IrIn2 (Fm-3m) by DFT-PBEsol → lowest optical-branch frequency at the BZ center (negative for an imaginary mode) 146.4 cm⁻¹, λ_ep 0.329, electron mean free path at 300 K 14.33 nm
Pb2Ge2STe3 (No. 160), +2.4% equibiaxial strain in (0001) by DFT-PBEsol → lowest optical-branch frequency at the BZ center (negative for an imaginary mode) -45.00 cm⁻¹
CuCd2GaTe4 (No. 82) by DFT-PBEsol → lowest optical-branch frequency at the BZ center (negative for an imaginary mode) 39.83 cm⁻¹
Sc3Zr (No. 65) by PET-OMat-S (machine-learned potential) → lowest optical-branch frequency at the BZ center (negative for an imaginary mode) 71.98 cm⁻¹
ordered BeSe0.25Te0.75 (No. 115), under 2 GPa by DFT (LDA) → lowest optical-branch frequency at the BZ center (negative for an imaginary mode) 77.87 cm⁻¹
RhIn2 (Cmc21) by DFT-r2SCAN → lowest optical-branch frequency at the BZ center (negative for an imaginary mode) 32.05 cm⁻¹
SbGa2NAs2 (No. 44) by DFT-PBEsol → lowest optical-branch frequency at the BZ center (negative for an imaginary mode) -32.80 cm⁻¹
GaAlNP (P3m1), at 3 GPa by DFT-PBEsol → lowest optical-branch frequency at the BZ center (negative for an imaginary mode) 106.5 cm⁻¹
Ta4CN3 (Pm) by DFT-PBEsol → lowest optical-branch frequency at the BZ center (negative for an imaginary mode) 93.39 cm⁻¹, λ_ep 1.148, electron mean free path at 300 K 2.002 nm
Hf2ScN (No. 194), uniaxial strain ∥ [11-20]: +2.4%, transverse dimensions constant by DFT-PBEsol → lowest optical-branch frequency at the BZ center (negative for an imaginary mode) 36.20 cm⁻¹
NaAuS2 (No. 47) by PET-OMat-S (machine-learned potential) → lowest optical-branch frequency at the BZ center (negative for an imaginary mode) 44.88 cm⁻¹
NaGaAs (No. 12), -1% equibiaxial strain in (001) by DFT-PBEsol → lowest optical-branch frequency at the BZ center (negative for an imaginary mode) 76.00 cm⁻¹
BaCaAg2P2 (No. 164) by DFT-r2SCAN → lowest optical-branch frequency at the BZ center (negative for an imaginary mode) 76.91 cm⁻¹, average lattice thermal conductivity at 300 K 2.743 W/m·K, in-plane (⊥ c) lattice thermal conductivity at 300 K 3.144 W/m·K, lattice thermal conductivity κ_L along c at 300 K 1.941 W/m·K, isotropic average of the lattice thermal conductivity tensor at 300 K in the absence of isotopic disorder 2.760 W/m·K
chlorargyrite (silver(I) chloride), uniaxial strain ∥ [111]: +1.6%, transverse dimensions constant by DFT-r2SCAN → lowest optical-branch frequency at the BZ center (negative for an imaginary mode) 107.1 cm⁻¹, ε_∞ (isotropic average) 4.477, isotropically averaged refractive index n(λ → ∞) 2.116, birefringence (n_e − n_o) 0.010; vs experiment: unstrained AgCl (Fm-3m): refractive index = 2 (rounded); unstrained AgCl (NaCl type, Fm-3m): electronic permittivity = 4 (infrared reflectivity oscillator fit)
In6Al2O (No. 225) by DFT-PBEsol → lowest optical-branch frequency at the BZ center (negative for an imaginary mode) -40.92 cm⁻¹
Lu5C (No. 166) by DFT-r2SCAN → lowest optical-branch frequency at the BZ center (negative for an imaginary mode) 23.41 cm⁻¹
Sb2S2Te (No. 160) by rev-vdW-DF2 → lowest optical-branch frequency at the BZ center (negative for an imaginary mode) 44.92 cm⁻¹
SrZnAsH (No. 156) by MACE-MPA-0+D3(BJ) (machine-learned potential) → lowest optical-branch frequency at the BZ center (negative for an imaginary mode) 124.1 cm⁻¹
BiSbAlS4Br (No. 8), -2.4% equibiaxial strain in (001) by r2SCAN+D3(BJ) → lowest optical-branch frequency at the BZ center (negative for an imaginary mode) 55.07 cm⁻¹
RuPdAs (No. 216) by optB86b-vdW → lowest optical-branch frequency at the BZ center (negative for an imaginary mode) 205.6 cm⁻¹
Mg4TaNbN6 (No. 5) by DFT-r2SCAN → lowest optical-branch frequency at the BZ center (negative for an imaginary mode) 129.5 cm⁻¹, ε_∞ (isotropic average) 5.815, isotropically averaged refractive index n(λ → ∞) 2.411
Ba2CaSnTe4 (No. 10) by SevenNet-l3i5 (machine-learned potential) → lowest optical-branch frequency at the BZ center (negative for an imaginary mode) 21.01 cm⁻¹
CsVN2 (No. 227) by DFT-PBEsol → lowest optical-branch frequency at the BZ center (negative for an imaginary mode) 81.45 cm⁻¹
Ba5Te3SSe (Cm) by DFT-PBEsol → lowest optical-branch frequency at the BZ center (negative for an imaginary mode) 45.63 cm⁻¹